First-principles data

We ran DD-RSH-CAM on BeZnSTe (R3m, no. 160) (-0.8% uniaxial deformation along [0001]) and found that its computed band gap is 1.97 eV.